Simulation summary

GGA-PBEsol predicts that an AlAsN2O(010) slab (Cc) (slab thickness = 5.8 Å) has an electron affinity of 4.4 eV.
GGA-PBEsol gives the (110) surface of 3C-SiC (F-43m) (20.0 Å film, hydrogen-capped) an electron affinity of 3.6 eV.
GGA-PBEsol gives a magnesium metagermanate ilmenite(11-20) slab (slab thickness = 5.0 Å) an electron affinity of 4.2 eV.
HSE06@PBE predicts that the (110) surface of MgZnO2 (P4/mmm) (10.6 Å film) has an electron affinity of 2.9 eV.